Formula, Space group, System, Theory, Remark, Surface energy [J/m²]
FeCoPt, I4mm, "(110) surface, 5.7 Å film", DFT-HSE06, doubtful: it includes the strain energy of another functional's geometry, 2.2